Calculated properties

Q: What does GGA-PBEsol give for lanthanum iridium germanide (LaIrGe$_3$) in I4mm, #107?
A: The volume is 20 Å³ per atom.

Q: What does r²SCAN give for europium copper hydride (Eu$_2$CuH$_6$) in P$\bar{3}$m1, #164?
A: The volume is 10 Å³ per atom.

Q: What does MACE-MPA-0 (machine-learned potential) give for ScGeIO6 in P312 (remark: doubtful: the cell's symmetry or starting geometry may have kept it from a lower structure)?
A: The volume is 14 Å³ per atom.

Q: What does GGA-PBEsol give for Sn₂Ge₂SeSTe₂ in Pm (at 2 GPa)?
A: The volume is 25 Å³ per atom.